Calculations on the decomposition HCN* → CH* + N* over Si-terminated IrSi(011), indexed with b < a < c with harmonic transition-state theory on rev-vdW-DF2 (remark: this method missed its lab check on barriers; a much lower path may exist) yield a log10 of the forward rate constant in s⁻¹ at 200 °C of -11.3, a log10 of the forward rate constant in s⁻¹ at 300 °C of -7.1, a log10 of the forward rate constant in s⁻¹ at 400 °C of -4.1, a log10 of the backward rate constant in site⁻¹ s⁻¹ at 300 °C and unit coverages of 5.8 and a log₁₀ of the surface reaction probability per collision from the gas phase at 300 °C of -13.2.

With RPBE ΔSCF on r2SCAN+rVV10 geometries, we obtain for a surface Ru atom (bonded to 6 Al and 4 Ru, and to Si of the adsorbate; 0.1 Å above the adsorbate-free surface's top heavy atom; one of 2 alike) beside intact adsorbed SiF2 on bare, unpassivated (110) RuAl (coverage = 1.00/nm2) (remark: its lab check passed, but had no case like this) a Ru 3d5/2 BE shift from the substrate signal of 0.05 eV.

With r2SCAN, we obtain for polar o-Hf$_{0.5}$Zr$_{0.5}$O$_{2}$ co-doped on the cation sublattice with Gd (3.12%) and Ta (3.12%) (no applied stress, one SQS realization with cell contents Hf$_{15}$Zr$_{15}$GdTaO$_{64}$) (remark: not checked against measurements) a K$_{VRH}$ of 208 GPa and a Hill average of the shear modulus, μ$_{H}$ of 109 GPa.

With rev-vdW-DF2, we obtain for CH$_{3}$C(O)$_{2}$CHC(CH$_{3}$)O(ads) → CH$_{3}$C(CH)O(ads) + CH$_{3}$C(O)O(ads) on Ir(211) (remark: not checked against measurements) a reaction energy for separately adsorbed reactants and products of -1.66 eV.

Calculations on an O atom (bonded to 1 In and 2 Ga at 1.85 to 2.19 Å) in amorphous In-Ga-Zn-O (In:Ga:Zn = 1:2:1) (undefected host, quenched structure no. 2) with LAK on r2SCAN geometries (remark: such values missed their lab check; a learned potential made the glass) yield an electric quadrupole coupling constant C_Q of the O-17 nucleus of 4.26 MHz.

With r2SCAN on r2SCAN+rVV10 geometries, we obtain for a C atom (in C4F6; bonded to 2 F and 2 C; one of 2 alike) of reacted octafluorocyclobutane (split into C4F6 (on Ti) and 2 × F (on Ti)) on bare, unpassivated (100) TiN (coverage = 0.86/nm2) (remark: other products may be lower) a ground-state partial charge on C from Bader analysis of 1.23 e, a q$_{Bader}$(C) with the core hole (hole charge included) of 0.16 e and an adsorbate Bader electron gain in the core-hole state (overstates charge transfer) of 0.80.

Calculations on Si$_{2}$Cl$_{6}$ on AlN(0001) with 75% of top Al sites capped by NH$_{2}$ and 25% by NH$_{3}$ (coverage 1.00 per nm², reacted: split into Si2NH2Cl5 (with NH2 from the surface, unbound) and Cl (on Al), 1 Si-Cl bond opened) with RPBE-D3//r2SCAN+rVV10 (remark: not checked against measurements; the slab has an unscreened polarization field; other products may be lower) yield a reactive chemisorption energy, gas-phase reference (negative = exothermic) of -1.37 eV.

Calculations on self-trapped holes (a peroxide at charge +2) in amorphous In-Ga oxide (In:Ga = 1:1) (on atoms within a few Å of an O site at the top of the valence band, originally bonded to In at 2.04 Å, In at 2.10 Å, In at 2.11 Å, Fermi level at the conduction band minimum, against the perfect film) with r2SCAN (remark: a learned potential made the glass; not checked against measurements, and a related check on crystals missed; one site in one model) yield a formation energy in charge state +2 of 2.79 eV.

With HSE06 on r2SCAN geometries, we obtain for an O atom (bonded to 4 In; 3.70 Å from the defect) at interstitial H (charge -1; as H on metal; nearest metals In at 2.0 Å, In at 2.0 Å, Zn at 2.4 Å, Zn at 2.8 Å and In at 3.6 Å) in amorphous In-Ga-Zn oxide (In:Ga:Zn = 5:1:3) (remark: such values missed their lab check; a learned potential made the glass; usually not the lowest form at this charge) an electric quadrupole coupling constant C_Q of the O-17 nucleus of 2.73 MHz.

With HSE06 on r2SCAN+rVV10 geometries, we obtain for C-substituted Pbca Hf$_{0.5}$Zr$_{0.5}$O$_{2}$ (antipolar orthorhombic), C/(all cations) = 6.25% (no applied stress, one SQS realization with cell contents Hf$_{15}$Zr$_{15}$C$_{2}$O$_{64}$) (remark: not checked against measurements) a top of the occupied states relative to that of the polar Pca2_1 phase, anion-aligned of -0.09 eV and a CBO with respect to the polar Pca21 phase, aligned at the anions of -0.18 eV.

Calculations on a Cr-for-Ta substitution (CrTa) in B-Ta$_{2}$O$_{5}$ with DD-RSH-CAM (remark: this method missed its lab check on levels) yield a spectral width of the emission at T = 300 K (e⁻ capture, initial q = -1) of 0.82 eV.

Calculations on the intrinsic stacking fault on (111) in ZnTe (F-43m) (under 2% compressive biaxial strain in the plane, repeated every 50 Å) with r2SCAN (remark: not checked against measurements; a shift away from the gap comes only from the repetition) yield a theoretical narrowing of the energy gap E$_{g}$ of 0.002 eV, a ΔE$_{v}$ relative to the perfect crystal of 0.008 eV and a conduction-band-edge shift with respect to the defect-free crystal, ΔE$_{CBM}$ of 0.006 eV.